Computed values

crystal  system  theory  result
β-tin-type InSb  -1% biaxial strain in the (001) plane  DFT (PBEsol)  average DOS within approximately ±0.4 eV of the Fermi level 0.406 states/eV per atom
Ta2Sn2Se7S  sheet  DFT (PBEsol)  average DOS within approximately ±0.4 eV of the Fermi level 0.336 states/eV per atom; E_mix (reference: TaSnS4 and TaSnSe4 sheets of the same type) -4.327 meV per atom